DFT results

PET-OMat-S (machine-learned potential) gives Al substituting for Zn (next to 1 S and 3 Se) in Zn2SSe (space group P63mc) (1 in 16) a substitution energy of 0.23 eV.

SevenNet-l3i5+D3(BJ) (machine-learned potential) gives a tellurium-for-selenium substitution (Te_Se) in WMoS2Se2 (space group P-6m2) (site fraction 1/8) a substitution energy of 0.91 eV.

DFT (PBE) gives an antimony-for-germanium substitution (Sb_Ge) in Sn2HfGeN4 (space group Cm) (site fraction 1/4) (remark: doubtful) a substitution energy of 2.50 eV.

PW91 gives Sn substituting for Ga in zinc-blende GaSb (space group F-43m) (1 in 16) (remark: doubtful: it includes the strain energy of another functional's geometry) a substitution energy of 0.55 eV.

DFT (PBE) predicts that O substituting for N (site 5 of 6) in GaAl2N3 (space group P3m1) (1 in 24) (remark: doubtful) has a substitution energy of -0.33 eV.

r2SCAN meta-GGA gives a lanthanum-for-strontium substitution (La_Sr) in SrAg2AlSb (space group I4mm) (site fraction 1/5) (remark: doubtful: it includes the strain energy of another functional's geometry) a substitution energy of -0.57 eV.

DFT (PBE) predicts that a barium-for-strontium substitution (Ba_Sr) (10-fold site) in Sr4As2O (space group I4/mmm) (site fraction 1/20) (remark: doubtful: it includes the strain energy of another functional's geometry) has a substitution energy of -0.01 eV.

DFT (PBEsol) gives an indium-for-zirconium substitution (In_Zr) in ordered Hf0.5Zr0.5O2 (space group Cmmm) (site fraction 1/4) a substitution energy of 7.62 eV.

TPSS gives a cadmium-for-thallium substitution (Cd_Tl) in Mo3TlTe3 (space group P6_3/m) (site fraction 1/4) (remark: doubtful: it includes the strain energy of another functional's geometry) a substitution energy of 0.75 eV.

DFT-LDA gives a phosphorus-for-sulfur substitution (P_S) in a sheet of Pt3SSe5 (site fraction 1/4) (remark: doubtful: it includes the strain energy of another functional's geometry) a substitution energy of 1.14 eV.

r2SCAN meta-GGA gives a boron-for-carbon substitution (B_C) in zinc-blende GeC (site fraction 1/16) a substitution energy of 0.98 eV.

DFT-LDA gives an oxygen-for-nitrogen substitution (O_N) (site 2 of 6) in ordered Sc0.5Al0.5N (space group P3m1) (site fraction 1/18) (remark: doubtful: it includes the strain energy of another functional's geometry) a substitution energy of -2.05 eV.

RPBE predicts that a germanium-for-aluminum substitution (Ge_Al) in PbAl2O4 (space group Ama2) (site fraction 1/12) (remark: doubtful: it includes the strain energy of another functional's geometry) has a substitution energy of 5.70 eV.

SCAN predicts that Au substituting for Ca in CaMgF4 (space group I41md) (1 in 4) (remark: doubtful: it includes the strain energy of another functional's geometry) has a substitution energy of 9.98 eV.

DFT (PBEsol) gives As substituting for Te (site 5 of 5) in Cd4ZnTe5 (space group Cm) (1 in 15) a substitution energy of 1.26 eV.

RPBE gives a hafnium-for-titanium substitution (Hf_Ti) in TiAs (space group P6_3/mmc) (site fraction 1/16) (remark: doubtful: it includes the strain energy of another functional's geometry) a substitution energy of -0.12 eV.